Calculated properties

At the r²SCAN level, hydrogen interstitial (H_i) in amorphous In-Nb oxide with In:Nb = 5:1 (charge -1, with H bonded to In at 1.90 Å, Nb at 2.12 Å, and 2.46 Å from the nearest O) (remark: a learned potential made the glass; this method's wavenumbers just missed their lab check) shows a highest harmonic wavenumber of H of 1372 cm-1 and a Bader charge of H of -0.52 e.

According to BEEF-vdW on rescaled rev-vdW-DF2 geometries, a layer of atomic F on the Al-terminated γ-TiAl(110) surface (indices of the four-atom cell, 10.2 F atoms/nm²) (remark: the same calculation in rev-vdW-DF2 missed its lab check on pure metals) has a mean adsorption energy per F atom (F taken from gaseous HF minus ½ H2, negative if exothermic) of -1.73 eV.

At the r²SCAN level, a Zn atom (neighbours O at 1.93 and 1.97 Å; H at 1.64 Å; nearest metal Zn at 2.78 Å; 1.58 Å from the defect) at an O vacancy holding one H (charge 0; as H on metal; the missing O was bonded to 4 Zn; nearest metals Zn at 1.5 Å, Zn at 1.6 Å, Zn at 1.8 Å, Zn at 2.4 Å and Zn at 3.5 Å) in amorphous oxide of Ga and Zn in the atomic ratio 1:2 (remark: a learned potential made the glass; this form is never the stable one in HSE06) shows a net s spin on the atom (in its PAW sphere) of -0.005 electrons, a net p spin on the atom (in its PAW sphere) of 0.030 electrons and a net d spin on the atom (in its PAW sphere) of 0.017 electrons.

At the rev-vdW-DF2 level, an AbbA BaaB Ga2SSe homobilayer of GaSe-type layers, sequence Se-Ga-Ga-S / S-Ga-Ga-Se from the bottom up (sites lettered from the bottom, anions in capitals) (remark: not checked against measurements) shows a valence band maximum relative to the vacuum above of -5.792 eV and a conduction band minimum relative to the vacuum above of -4.100 eV.

At the r²SCAN ΔSCF on HSE06 geometries level, an O atom (bonded to 3 Al at 1.83 to 1.93 Å; 4.7 Å from the defect's centre; 4.0 Å into the amorphous Al2O3 from the interface) at an O vacancy (charge +2; 0.4 Å into the amorphous Al2O3 from the interface) in a stack of amorphous In3GaZn2O8 with an amorphous Al2O3 overlayer (remark: atoms' shifts narrowly missed their lab check; one small model of the interface; includes a wider rearrangement of the stack; not converged with the cell's size) shows a core-level O 1s binding-energy shift (relative to the same atom without the defect) of 1.45 eV.

According to TASK on r²SCAN geometries, GaN (space group P63mc) with 1.39% Sn occupancy of the N sites (6.1×10²⁰ Sn atoms per cm³) (periodic array of neutral dopants, at the undoped r2SCAN lattice, no spin-orbit coupling) (remark: not checked against measurements) has a shift on doping of the lowest level into which the valence band edge splits (majority spin) of -0.060 eV, a spectral weight of the lowest level into which the valence band edge splits (majority spin) of 83 %, a shift on doping of the second-lowest level into which the valence band edge splits (majority spin) of 1.319 eV and a spectral weight of the second-lowest level into which the valence band edge splits (majority spin) of 8 %.

According to PBE0-D3(BJ)/SMD//B3LYP-D4 with no outer waters, the aqueous conversion of [MoO(OH)3(H2O)] and C6H8O7 into [MoO(C6H5O7)(H2O)2] with elimination of 2 H2O (ligand, in any protonation state: citrate) (remark: not checked against measurements, and ωB97M-V/SMD's mean absolute error on binding constants is 9.3 log units) has a log10 of the equilibrium constant at 25 °C of 5.4.

At the HSE06-D3(BJ)//r²SCAN+rVV10 level, the reaction CH3* → CH2* + H* (decomposition of an adsorbed fragment; the group's H moves to a surface Si atom that is bonded to its site, and its C atom bonds to a surface Si atom that is bonded to its site) at neighbouring atoms of two dimers in one row (Si-CH3 and Si-H) on otherwise clean Si(001)-(2×1) (2.36 nm² cell) (remark: r2SCAN+rVV10 missed its lab check on barriers; a state with two lone dangling bonds may have a lower, spin-polarized form) shows an activation barrier of 2.04 eV and a reverse barrier of 1.80 eV.

At the rev-vdW-DF2 level, SiH2I2 on O-precovered (12.3 O/nm²) Ru/Si-terminated CsCl-type RuSi(110) (0.97 nm² cell) (remark: this method missed its lab check on clean surfaces; the surface itself rearranges; the layer rearranges into a lower form than its reference; it may split as it lands; the search may have missed a lower arrangement of the layer; may include a further rebuilding of the surface; it binds differently on the clean surface) shows a change in adsorption energy from the clean surface (positive if weaker) of 1.29 eV.

At the PBEsol ΔSCF on r²SCAN+rVV10 geometries level, a surface Ti atom (bonded to 6 O; 1.5 Å below the adsorbate-free surface's top heavy atom) beside intact adsorbed SiF4 on hydroxylated anatase TiO2(001), with 4.7 terminal OH per nm² (coverage 0.78 per nm²) (remark: its lab check passed, but had no case like this; the real surface's full reconstruction is left out; less sure for a transition metal in a compound) shows a core-level Ti 2p3/2 binding-energy shift (relative to the substrate's own line) of -0.03 eV.

At the rev-vdW-DF2 level, NH3(ads) → NH2(ads) + H(ads) on Mo(321) at a (CH3)3CN precoverage of 3.0 nm⁻² (1.67 nm² cell) (remark: the layer has a lower arrangement that the search missed; counts from the reactant's rearranged layer; the top may be too high, as its layer is in a higher form than the reactant's; the search may have missed a lower arrangement of the layer) shows a N-H distance in the transition state (breaking bond) of 1.34 Å, a magnitude of the transition state's imaginary frequency (rigid slab) of 1293 cm-1, a net Bader charge on the adsorbate in the transition state of -0.32 e and a zero-point correction to the forward barrier of -0.20 eV.

At the HSE06 on r²SCAN geometries level, an O atom (bonded to 3 Ga; 2.95 Å from the defect) at interstitial H (charge +1; as a hydroxyl; nearest metals Ga at 2.4 Å, Ga at 2.5 Å, Ga at 2.6 Å, In at 2.8 Å and Ga at 2.8 Å) in amorphous oxide of In and Ga in the atomic ratio 1:5 (remark: such values missed their lab check; a learned potential made the glass) shows a quadrupole coupling C_Q of ¹⁷O of 5.65 MHz.

According to rev-vdW-DF2//r²SCAN+rVV10, the reaction Zr* + 4 F* + 3 Sn(acac)2(g) → Zr vacancy + ZrF(acac)3(g) + 3 SnF(acac)(g) at a top Zr atom (originally bonded to 6 F) on amorphous-phase ZrF4 (1.39 nm² cell) (remark: r2SCAN+rVV10 missed its lab check on which materials etch; one site of one small amorphous model) has an overall reaction energy per atom removed of 1.70 eV.

According to PBE0-D3(BJ)/SMD//B3LYP-D4 with no outer waters, the aqueous conversion of [Sn(C3H4N2)2(H2O)3]²⁺ (roughly square pyramidal, singlet, ligand bound by 2 ring N, protonated at ring N ×2) to [Sn(C3H4N2)2(H2O)]²⁺ (trigonal pyramidal, singlet, ligand bound by 2 ring N, protonated at ring N ×2) (balanced by liquid water; ligand, in any protonation state: pyrazole) (remark: not checked against measurements) has a standard Gibbs energy change at 25 °C of -1.0 kJ/mol.

At the r²SCAN level, a free-standing 0.68 nm thick (100) film of HfN [Fm-3m, no. 225] (3 atomic layers) shows a relaxed interlayer spacing (layers 1 and 2 from the top) of 2.239 Å and a relaxed interlayer spacing (layers 2 and 3 from the top) of 2.239 Å.

According to PBEsol on r²SCAN geometries, Rh migration by the vacancy mechanism in MoSi2 [I4/mmm] (starting from Rh on Si's site and a vacancy of Si, whose lowest pair has Rh moved to Mo's site) (remark: not checked against measurements; may not be converged with the cell's size; the host rearranges differently round the pair and the lone vacancy) has a solute-vacancy binding energy (positive if they attract) of 0.85 eV.